DFT results

LDA run on tetragonal BaAlGa2Si in #107 (remark: doubtful: it includes the strain energy of another functional's geometry) finished: BaGa3Si–BaAl3Si mixing energy (I4mm endmembers as reference) = 3.142 meV atom⁻¹
PBEsol run on BaAl2GaSi in I4mm (remark: doubtful: the cell and its end members may not have kept one structure) finished: BaGa3Si–BaAl3Si mixing energy (I4mm endmembers as reference) = -28.84 meV atom⁻¹